formula, space group, case, functional, remark, result
hexagonal Rb6AuCuO2, P-6m2, "under biaxial strain of +3.6% in the (0001) plane, other dimensions fixed", PET-MAD-S 1.6 (machine-learned potential), -, "energy relative to the unstrained cell 5.368 meV/atom; mean in-plane stress, positive in tension 0.628 GPa"
LiNb2O5, Cmmm, +1.5% uniaxial strain along [010], MACE-MPA-0 (machine-learned potential), doubtful: it relaxed to a cell whose proportions differ from the given one's by over 8%, "energy relative to the unstrained cell 0.582 meV/atom; uniaxial stress, positive in tension 0.968 GPa"
chalcopyrite MgSiN2, -, (001) plane strained biaxially by +1.5%, PBE, -, "energy relative to the unstrained cell 2.429 meV/atom; mean in-plane stress, positive in tension 2.420 GPa"
tetragonal ordered Sc0.5Al0.5N, P4/mmm, -1% strain applied along the [100] axis, PBEsol, -, "energy relative to the unstrained cell 1.561 meV/atom; uniaxial stress, positive in tension -4.605 GPa"
orthorhombic Ca2SnO4, Pbam, +2.4% shear deformation between [100] and [010], PBE, -, energy relative to the unstrained cell 1.646 meV/atom; shear stress 1.601 GPa
trigonal CoZnOS, P3m1, (0001) plane strained biaxially by +2.4%, MACE-MPA-0 (machine-learned potential), -, "energy relative to the unstrained cell 5.053 meV/atom; mean in-plane stress, positive in tension 1.923 GPa"
trigonal In3AlGa2N6, P31m, "+3% strain along the [0001] axis, no transverse cell relaxation", MACE-MPA-0 (machine-learned potential), -, "energy relative to the unstrained cell 10.91 meV/atom; uniaxial stress, positive in tension 8.380 GPa"
yuanjiangite (AuSn), -, -1% strain applied along the [1-100] axis, PET-OMAD-S (machine-learned potential), -, "energy relative to the unstrained cell 0.496 meV/atom; uniaxial stress, positive in tension -0.656 GPa"
monoclinic BaHgPb, C2/m, (001) plane strained biaxially by +4.5%, PBE, -, "energy relative to the unstrained cell 22.84 meV/atom; mean in-plane stress, positive in tension 2.098 GPa"
rock-salt AgBr, Fm-3m, (111) plane strained biaxially by +0.5%, PET-MAD-S 1.6+D3(BJ) (machine-learned potential), -, "energy relative to the unstrained cell 0.158 meV/atom; mean in-plane stress, positive in tension 0.149 GPa"
rhombohedral Co3PtNi3, R3m, +1% strain applied along the [0001] axis, PET-OMat-S (machine-learned potential), -, "energy relative to the unstrained cell 1.163 meV/atom; uniaxial stress, positive in tension 3.120 GPa"
Cd2Ta2O7, Fd-3m, "+3% biaxial strain in the (001) plane, other dimensions held", PBEsol, doubtful, energy relative to the unstrained cell 24.94 meV/atom